{"formula": "Cu2GdO4", "sg": "C2/c", "xc": "r²SCAN", "density [g/cm³]": 7.43, "energy above competing phases [meV/atom]": -63, "cohesive energy [eV/atom]": 5.17}
{"formula": "AlLiS2", "sg": "I-42d", "xc": "r²SCAN", "density [g/cm³]": 2.06, "energy above competing phases [meV/atom]": -87, "cohesive energy [eV/atom]": 4.24}
{"formula": "CuN2O6", "sg": "P21/c", "xc": "r2SCAN+rVV10", "density [g/cm³]": 2.88, "energy above competing phases [meV/atom]": 27, "cohesive energy [eV/atom]": 3.81}
{"formula": "BaCd2Te3", "sg": "Pmn21", "xc": "r2SCAN+rVV10", "density [g/cm³]": 5.45, "energy above competing phases [meV/atom]": 89, "cohesive energy [eV/atom]": 3.03}
{"formula": "Ga3InO20Zn14", "sg": "P2/m", "xc": "GGA-PBEsol", "density [g/cm³]": 5.89, "energy above competing phases [meV/atom]": 19}
{"formula": "AgInS2", "sg": "R-3m", "measured": "AgInS2 (chalcopyrite, I-42d): density = 5 g/cm³ (low-temperature form)", "xc": "r²SCAN", "density [g/cm³]": 5.97, "energy above competing phases [meV/atom]": 44, "cohesive energy [eV/atom]": 3.33}
{"formula": "Hf10La6S20Se6Tl", "sg": "C2/m", "xc": "r²SCAN", "density [g/cm³]": 6.07, "energy above competing phases [meV/atom]": 1, "cohesive energy [eV/atom]": 5.77, "states at Fermi level [per eV per atom]": 0.29}
{"formula": "Al4OSi6Sr10", "sg": "Immm", "xc": "r²SCAN", "density [g/cm³]": 3.26, "energy above competing phases [meV/atom]": 11, "cohesive energy [eV/atom]": 3.73, "states at Fermi level [per eV per atom]": 0.16}
{"formula": "CFe2SiU", "sg": "Cmcm", "xc": "r²SCAN", "density [g/cm³]": 9.50, "energy above competing phases [meV/atom]": -16, "cohesive energy [eV/atom]": 5.72, "states at Fermi level [per eV per atom]": 0.66}
{"formula": "NbRh4Ga3", "sg": "C2/m", "xc": "r²SCAN", "density [g/cm³]": 10.39, "cohesive energy [eV/atom]": 5.22, "states at Fermi level [per eV per atom]": 0.478}
{"formula": "Cd16Ge8InP31Si8", "sg": "P1", "xc": "r2SCANh", "density [g/cm³]": 4.34}
{"formula": "Ru2TaZr", "sg": "P4/mmm", "xc": "HSEsol", "density [g/cm³]": 12.35, "energy above competing phases [meV/atom]": 80}
{"formula": "MnN", "sg": "F-43m", "xc": "r²SCAN", "density [g/cm³]": 5.22, "energy above competing phases [meV/atom]": 149, "cohesive energy [eV/atom]": 4.45, "states at Fermi level [per eV per atom]": 0.69}
{"formula": "C4In3Ta6", "sg": "R-3m", "xc": "r²SCAN", "density [g/cm³]": 12.34, "energy above competing phases [meV/atom]": 25, "cohesive energy [eV/atom]": 7.09, "states at Fermi level [per eV per atom]": 0.19}
{"formula": "Cu2MoO4", "sg": "I-4", "xc": "r²SCAN", "density [g/cm³]": 4.95, "energy above competing phases [meV/atom]": 81, "cohesive energy [eV/atom]": 4.87}
{"formula": "MgAl2SiN4", "sg": "Pc", "xc": "r²SCAN", "density [g/cm³]": 3.21, "energy above competing phases [meV/atom]": 27, "cohesive energy [eV/atom]": 5.56}